Computed values

crystal & system & functional & remark & result \\
\hline
the aqueous equilibrium [VO(C6H5O2)(OH)(H2O)2]⁺ + C6H6O2 ⇌ [VO(C6H5O2)2(H2O)2]⁺ + H2O & ligand, in any protonation state: catecholate & ωB97M-V/SMD//B3LYP-D4 with 12 explicit outer waters & not checked against measurements, and ωB97M-V/SMD's mean absolute error on binding constants is 2.5 log units & log10(Keq) at T = 25 °C -1.7; standard Gibbs free energy of reaction at 25 °C 9.9 kJ/mol \\
complexation reaction [MoO2(C6H5O2)2] + C6H6O2 ⇌ [MoO(C6H4O2)(C6H5O2)2] + H2O in aqueous medium & ligand, in any protonation state: catecholate & ωB97M-V/C-PCM//B3LYP-D4 with no outer waters & not checked against measurements, and ωB97M-V/SMD's mean absolute error on binding constants is 9.3 log units & log10(Keq) at T = 25 °C -1.9 \\
reaction of [Zr(OH)4(H2O)2] with C4H4O4 in water to give [Zr(C4H2O4)(OH)2(H2O)2] and 2 H2O & ligand, in any protonation state: maleate & DLPNO-CCSD(T)/CBS//B3LYP-D4 plus ωB97M-V/SMD solvation with no outer waters & not checked against measurements, and ωB97M-V/SMD's mean absolute error on binding constants is 9.3 log units & log10(Keq) at T = 25 °C 9.6 \\
substitution step from [Sb(OH)6]⁻ to [Sb(C2H3O2)(OH)5]⁻ in water (C2H4O2 consumed, H2O released) & ligand, in any protonation state: acetate & ωB97M-V/SMD//B3LYP-D4 with 12 explicit outer waters plus a DLPNO-CCSD(T) correction found without them & not checked against measurements, and ωB97M-V/SMD's mean absolute error on binding constants is 2.5 log units & log10(Keq) at T = 25 °C 2.5 \\
the aqueous equilibrium [Hf(C2H3O2)(OH)5]²⁻ + C2H4O2 ⇌ [Hf(C2H3O2)2(OH)4]²⁻ + H2O & ligand, in any protonation state: acetate & r²SCAN-D4/SMD//B3LYP-D4 with 12 explicit outer waters & not checked against measurements, and ωB97M-V/SMD's mean absolute error on binding constants is 2.5 log units & log10(Keq) at T = 25 °C 3.8 \\